Computed values

Task: estimate the optB88-vdW result for Ta$_{2}$NbWS$_{8}$ (Pmm2, #25).
Answer: density of states within about 0.4 eV of the Fermi level 0.551 states/eV per atom

Task: estimate the r2SCAN+rVV10 result for the V$_{Se}^{×}$ defect in ordered FeS$_{0.5}$Se$_{0.5}$ (P4mm, #99) (32-atom cell).
Answer: density of states within about 0.4 eV of the Fermi level 0.893 states/eV per atom, spin polarisation near the Fermi level -15.23 %, net spin moment of the cell 47.12 μB and largest spin moment on one atom 2.987 μB

Q: What does r2SCAN+D3(BJ) give for N substituting for O (site 1 of 4) in HfW2TiO8 (Imm2) (3.12% N) (remark: doubtful: the average over energy may be far from the value at the Fermi level itself, and can even change the other way)?
A: The density of states within about 0.4 eV of the Fermi level is 0.384 states/eV per atom.

Q: What does HSEsol give for a neutral La vacancy (14-fold site) in La5Ag2Sn (I4/mcm) (32-atom cell)?
A: The density of states within about 0.4 eV of the Fermi level is 0.994 states/eV per atom.

Task: estimate the HSE06 result for L12 FePt$_{3}$ (Pm$\bar{3}$m, #221).
Answer: density of states within about 0.4 eV of the Fermi level 0.375 states/eV per atom, spin polarisation near the Fermi level -13.88 % and largest spin moment on one atom 3.833 μB
Experiment gives it an ordered moment of 3.3 μB (Cu3Au type, for Fe, 0 K, saturation moment).

Q: What does rVV10 give for the V$_{Mo}^{×}$ defect (next to 5 Se and 1 Te) in Ta$_{2}$Mo$_{2}$Se$_{7}$Te (Pm, #6) (24-atom cell)?
A: The density of states within about 0.4 eV of the Fermi level is 0.511 states/eV per atom.

Task: estimate the r2SCAN result for Ni$_{3}$In (Pm$\bar{3}$m, #221).
Answer: density of states within about 0.4 eV of the Fermi level 0.731 states/eV per atom, spin polarisation near the Fermi level -52.93 % and largest spin moment on one atom 0.348 μB

Task: estimate the HSE06 result for Pt substituting for Ta (site 2 of 2) in TaIr (Pmma) (1 in 12).
Answer: density of states within about 0.4 eV of the Fermi level 0.521 states/eV per atom

Task: estimate the r2SCAN result for the Au$_{Al}$ defect in Cu$_{3}$Al (Pmmn, #59) (1 in 8).
Answer: density of states within about 0.4 eV of the Fermi level 0.293 states/eV per atom

Q: What does r2SCAN give for Cr substituting for Fe in edgarite (Nb3FeS6) (P6322) (1 in 4) (remark: doubtful: the run may have ended in a false, metastable or unconverged electronic or spin state)?
A: The density of states within about 0.4 eV of the Fermi level is 0.258 states/eV per atom, the spin polarisation near the Fermi level is 54.83 %, the net spin moment of the cell is 6.235 μB and the largest spin moment on one atom is 2.917 μB.

Task: estimate the HSE06 result for the Al$_{In}$ defect in SrLa$_{2}$InN (P2/m, #10) (1 in 6).
Answer: density of states within about 0.4 eV of the Fermi level 0.386 states/eV per atom

Task: estimate the r2SCAN result for the Mn$_{Fe}$ defect in FeCo$_{5}$ (P$\bar{6}$2m, #189) (1 in 6).
Answer: density of states within about 0.4 eV of the Fermi level 0.959 states/eV per atom, spin polarisation near the Fermi level -72.00 %, net spin moment of the cell 67.83 μB and largest spin moment on one atom 3.335 μB

Task: estimate the PBEsol result for the Ca$_{Nb}$ defect in L12 NbRh$_{3}$ (12.5% Ca).
Answer: density of states within about 0.4 eV of the Fermi level 0.692 states/eV per atom

Q: What does r2SCAN give for Ir$_{3}$S$_{2}$ (R32, #155)?
A: The density of states within about 0.4 eV of the Fermi level is 0.657 states/eV per atom.

Q: What does PBEsol give for a neutral S interstitial in CaLa5S8 (I-4) (28-atom cell)?
A: The density of states within about 0.4 eV of the Fermi level is 0.079 states/eV per atom.

Task: estimate the MS1 result for Ta$_{3}$VFe$_{4}$P$_{4}$ (Pm, #6).
Answer: density of states within about 0.4 eV of the Fermi level 0.418 states/eV per atom